{"compound": "monoclinic Al1 Ba2 Nd1 O5", "space_group": "P2_1", "method": "r²SCAN", "⟨V_Bader⟩(Ba) [Å^3]": 24.3, "⟨V_Bader⟩(Nd) [Å^3]": 16.6, "⟨V_Bader⟩(Al) [Å^3]": 3.6, "⟨V_Bader⟩(O) [Å^3]": 16.4}
{"compound": "orthorhombic Co1 Se4 Ta1", "space_group": "Pmn2_1", "method": "r²SCAN+rVV10", "⟨V_Bader⟩(Co) [Å^3]": 10.3, "⟨V_Bader⟩(Ta) [Å^3]": 12.9, "⟨V_Bader⟩(Se) [Å^3]": 25.5}
{"compound": "W2Mn3Co", "space_group": "R-3m", "method": "r²SCAN", "⟨V_Bader⟩(W) [Å^3]": 16.2, "⟨V_Bader⟩(Mn) [Å^3]": 10.8, "⟨V_Bader⟩(Co) [Å^3]": 11.8}
{"compound": "trigonal Ba1 O6 Rh1 Ru1", "space_group": "P312", "method": "r²SCAN", "⟨V_Bader⟩(Ba) [Å^3]": 25.5, "⟨V_Bader⟩(Rh) [Å^3]": 10.7, "⟨V_Bader⟩(Ru) [Å^3]": 9.8, "⟨V_Bader⟩(O) [Å^3]": 14.5}
{"compound": "tetragonal Cu1 Ni2 Ta1", "space_group": "I4/mmm", "method": "r²SCAN", "⟨V_Bader⟩(Ta) [Å^3]": 13.0, "⟨V_Bader⟩(Ni) [Å^3]": 12.3, "⟨V_Bader⟩(Cu) [Å^3]": 11.7}
{"compound": "Sc6AsP3", "space_group": "P21/m", "method": "r²SCAN", "⟨V_Bader⟩(Sc) [Å^3]": 13.0, "⟨V_Bader⟩(As) [Å^3]": 32.8, "⟨V_Bader⟩(P) [Å^3]": 30.1}
{"compound": "monoclinic Eu1 O14 P5", "space_group": "P2_1/c", "method": "r²SCAN", "⟨V_Bader⟩(Eu) [Å^3]": 14.8, "⟨V_Bader⟩(P) [Å^3]": 2.9, "⟨V_Bader⟩(O) [Å^3]": 15.9}
{"compound": "tetragonal B2 Ge1 Ru5 Sc2", "space_group": "P4/mbm", "method": "r²SCAN", "⟨V_Bader⟩(Sc) [Å^3]": 9.7, "⟨V_Bader⟩(Ru) [Å^3]": 16.4, "⟨V_Bader⟩(Ge) [Å^3]": 13.4, "⟨V_Bader⟩(B) [Å^3]": 7.8}
{"compound": "MgTiIn2", "space_group": "P4/mmm", "method": "r²SCAN", "⟨V_Bader⟩(Mg) [Å^3]": 6.5, "⟨V_Bader⟩(Ti) [Å^3]": 15.5, "⟨V_Bader⟩(In) [Å^3]": 29.6}
{"compound": "Sc2Ni3In5", "space_group": "Cmc21", "method": "r²SCAN", "⟨V_Bader⟩(Sc) [Å^3]": 12.4, "⟨V_Bader⟩(Ni) [Å^3]": 17.4, "⟨V_Bader⟩(In) [Å^3]": 21.6}
{"compound": "RbInCr2O8", "space_group": "C2/m", "method": "r²SCAN", "⟨V_Bader⟩(Rb) [Å^3]": 26.9, "⟨V_Bader⟩(In) [Å^3]": 11.4, "⟨V_Bader⟩(Cr) [Å^3]": 7.3, "⟨V_Bader⟩(O) [Å^3]": 17.5}
{"compound": "hexagonal Ge1 N2 S1 Ti4", "space_group": "P-6m2", "method": "r²SCAN", "⟨V_Bader⟩(Ti) [Å^3]": 9.0, "⟨V_Bader⟩(Ge) [Å^3]": 21.7, "⟨V_Bader⟩(N) [Å^3]": 11.8, "⟨V_Bader⟩(S) [Å^3]": 18.4}
{"compound": "BaO2", "space_group": "C2/c", "method": "r²SCAN", "⟨V_Bader⟩(Ba) [Å^3]": 22.8, "⟨V_Bader⟩(O) [Å^3]": 13.4}
{"compound": "rhombohedral As1 Bi3", "space_group": "R3m", "method": "r²SCAN+rVV10", "⟨V_Bader⟩(Bi) [Å^3]": 32.7, "⟨V_Bader⟩(As) [Å^3]": 28.4}
{"compound": "cubic O8 Pb1 Sr6", "space_group": "Fm-3m", "method": "r²SCAN", "⟨V_Bader⟩(Sr) [Å^3]": 17.4, "⟨V_Bader⟩(Pb) [Å^3]": 14.5, "⟨V_Bader⟩(O) [Å^3]": 17.9}
{"compound": "monoclinic Ag3 Sn2 Sr2", "space_group": "C2/m", "method": "r²SCAN", "⟨V_Bader⟩(Sr) [Å^3]": 20.6, "⟨V_Bader⟩(Ag) [Å^3]": 25.4, "⟨V_Bader⟩(Sn) [Å^3]": 33.2}
{"compound": "cubic Pd3 V1", "space_group": "Pm-3m", "method": "r²SCAN", "⟨V_Bader⟩(V) [Å^3]": 10.2, "⟨V_Bader⟩(Pd) [Å^3]": 16.1}
{"compound": "Ba8As3NI4", "space_group": "R-3m", "method": "r²SCAN+rVV10", "⟨V_Bader⟩(Ba) [Å^3]": 30.1, "⟨V_Bader⟩(As) [Å^3]": 45.8, "⟨V_Bader⟩(N) [Å^3]": 26.9, "⟨V_Bader⟩(I) [Å^3]": 54.0}
{"compound": "cubic Au1 Ca1 Pd1 Sn1", "space_group": "F-43m", "method": "r²SCAN", "⟨V_Bader⟩(Ca) [Å^3]": 12.2, "⟨V_Bader⟩(Pd) [Å^3]": 21.9, "⟨V_Bader⟩(Au) [Å^3]": 24.9, "⟨V_Bader⟩(Sn) [Å^3]": 21.7}
{"compound": "orthorhombic Hg1 Rb1 Sc1 Te3", "space_group": "Cmcm", "method": "r²SCAN+rVV10", "⟨V_Bader⟩(Rb) [Å^3]": 28.8, "⟨V_Bader⟩(Hg) [Å^3]": 25.7, "⟨V_Bader⟩(Sc) [Å^3]": 12.3, "⟨V_Bader⟩(Te) [Å^3]": 43.8}
{"compound": "monoclinic As1 Ba6 Rh2", "space_group": "C2/m", "method": "r²SCAN+rVV10", "⟨V_Bader⟩(Ba) [Å^3]": 33.1, "⟨V_Bader⟩(Rh) [Å^3]": 44.9, "⟨V_Bader⟩(As) [Å^3]": 45.1}
{"compound": "Zr2MnPd9", "space_group": "P4/mmm", "method": "r²SCAN", "⟨V_Bader⟩(Zr) [Å^3]": 12.3, "⟨V_Bader⟩(Mn) [Å^3]": 11.4, "⟨V_Bader⟩(Pd) [Å^3]": 16.9}
{"compound": "YAgAu", "space_group": "P4/nmm", "method": "r²SCAN", "⟨V_Bader⟩(Y) [Å^3]": 14.9, "⟨V_Bader⟩(Ag) [Å^3]": 23.2, "⟨V_Bader⟩(Au) [Å^3]": 25.4}
{"compound": "orthorhombic Ca2 P1 Pd6 Si1", "space_group": "Pmmn", "method": "r²SCAN", "⟨V_Bader⟩(Ca) [Å^3]": 13.9, "⟨V_Bader⟩(Pd) [Å^3]": 21.6, "⟨V_Bader⟩(Si) [Å^3]": 13.6, "⟨V_Bader⟩(P) [Å^3]": 15.3}